First-principles data

the study of adsorption in BEEF-vdW (on RPBE's structures) predicts that the (0001) surface of Pd3Pt3Sn2 (space group P63/mmc) (slab: large) has a BEEF-vdW ensemble uncertainty in the H adsorption energy of 0.13 eV, a BEEF-vdW ensemble standard deviation of the CO adsorption energy of 0.27 eV and a BEEF-vdW ensemble spread of the difference between the H* and CO* binding energies of 0.17 eV.

r2SCAN+rVV10 gives Ba2P2S6 (space group P21/c) a bulk modulus B of 29 GPa.

r2SCAN predicts that La3Pd4Zn7 (space group C2/m) has a formation energy from the elements of -0.61 eV atom⁻¹.

r2SCAN predicts that trigonal Dy₂O₂S (dysprosium oxysulfide) (space group P3̄m1) has a bulk modulus B of 132 GPa.

r2SCAN predicts that the monoclinic Ba₃SrGe₂ (100) surface (space group P2₁/m) has a NH₃ adsorption energy ΔE_ads in the molecular state from r2SCAN of -0.58 eV.

r2SCAN gives Ra3(AsO4)2 (space group P-3) a bulk modulus B of 51 GPa.

HSE06 predicts that monoclinic Si₁₁C₁₃ (space group Cm) has a calculated minimum direct band gap of 1.81 eV, a calculated density of 3.20 g/cc and a decomposition energy ΔEd (compound minus competing phases) of 128 meV/atom.

HSE06 predicts that SrYbBe4N4 (space group I422) has a calculated energy gap of 1.56 eV.

r2SCAN gives the dilute limit of Cu doping in rhombohedral ZrTiC₂ (space group R3̄m) a Cu solution enthalpy of 1.46 eV, a ΔH_sol(Cu) at saturation of 1.46 eV, a ΔV_rel(Cu) of 9.7 Å³ and a solution enthalpy difference (at saturation minus from the element) of 0.00 eV.

r2SCAN predicts that Ta3NbN4 (space group P-62m) has a formation energy from the elements of -1.36 eV atom⁻¹.

r2SCAN gives hexagonal Cu₃Ga (space group P6₃/mmc) a calculated density of 8.92 g/cc, a decomposition energy ΔEd (compound minus competing phases) of -4 meV/atom, a crystal binding energy relative to isolated atoms of 3.73 eV atom⁻¹ and a D(EF) of 0.30 per eV per atom.

r2SCAN predicts that rhombohedral VPt₄Ag₃ (space group R3̄m) has a magnetic moment of 0.00 Bohr magnetons per atom.

r2SCAN gives Ti6V4Fe3Ir3Bi2 (space group I-4m2) a calculated density of 9.47 g/cc, a decomposition energy ΔEd (compound minus competing phases) of 86 meV/atom, a crystal binding energy relative to isolated atoms of 5.22 eV atom⁻¹ and a D(EF) of 0.52 per eV per atom.

the study of a defect in HSE06 (with r2SCAN+rVV10's lattice and size correction) gives an As dopant on a Se site (As(Se)) in orthorhombic LuSeI (space group Pmmn) a donor ionisation energy EC − ED calculated with HSE06 of 2.57 eV, a defect acceptor charge transition level (CTL) relative to EV from the HSE06 hybrid functional of 0.98 eV and a HSE06 ionization energy of the deepest defect level, measured from the nearer band edge of 0.98 eV.

RPBE gives the monoclinic Cu₂CdSnTe₃Se (010) surface (space group Cm) (remark: relaxed again to a volume 9% larger than its try's) an E_ads(H) from RPBE of 0.48 eV.

r2SCAN gives cubic Ti₃NbC₄ (space group Pm3̄m) a magnetic moment of 0.00 Bohr magnetons per atom.

r2SCAN predicts that tetragonal Mn₂Co₆Al₇Pb (space group P4/nmm) has an average volume per atom of 13.2 Å³ per atom.

r2SCAN, with faces that a learned potential relaxed and DFT didn't predicts that TlCuF3 (space group I4/mcm) has an energy of formation of a 5 nm nanocrystal based on surface slabs optimised with an ML potential instead of DFT of -1.857 eV atom⁻¹.

r2SCAN gives tetragonal Ba₄Ag₂SiSe (space group P4/mmm) a rigidity modulus of 19 GPa and a Young's modulus (Y) of 49 GPa.

r2SCAN predicts that the cubic CaRhH₃ (100) surface (space group Pm3̄m) has a work function of 1.88 eV.

HSE06 gives monoclinic InGa₅S₆ (space group Cm) a calculated minimum direct band gap of 2.58 eV and a calculated band gap with SOC of 2.58 eV.

r2SCAN+rVV10 gives trigonal CsMgSiTe₃ (space group P3̄1m) a formation energy from the elements of -0.80 eV atom⁻¹.

r2SCAN gives tetragonal ScRu₂Ga (space group P4/mmm) (remark: the magnetic order is undecided) a magnetic moment of 0.09 Bohr magnetons per atom.

PBEsol predicts that Rh6CuIn5 (space group C2/m) has a formation energy from the elements of -0.36 eV atom⁻¹.

r2SCAN+rVV10 predicts that tetragonal KPb₁₄RuO₁₆ (space group P4mm) has a calculated density of 8.65 g/cc, a decomposition energy ΔEd (compound minus competing phases) of 46 meV/atom and a crystal binding energy relative to isolated atoms of 4.23 eV atom⁻¹.

HSE06 predicts that rhombohedral B₉C₃N₈ (space group R3̄m) has a calculated energy gap of 1.63 eV.

HSE06 gives monoclinic Sr₃Ge₂Sb₄ (space group P2₁/c) a calculated energy gap of 0.90 eV.

r2SCAN+rVV10 gives trigonal CaBe₂(NH₃)₂F₆ (space group P3̄) a magnetic moment of 0.00 Bohr magnetons per atom.

r2SCAN gives tetragonal GaAlSiS₄ (space group I4̄) a bulk modulus B of 29 GPa.

HSE06 gives MgZn4Se5 (space group I-4m2) a calculated energy gap of 2.65 eV.

r2SCAN gives hexagonal RbSc₃Hf₂N₆ (space group P6₃/mmc) a rigidity modulus of 107 GPa and a Young's modulus (Y) of 266 GPa.

r2SCAN predicts that SrCa2GeS4 (space group Pm) has an average volume per atom of 24.3 Å³ per atom.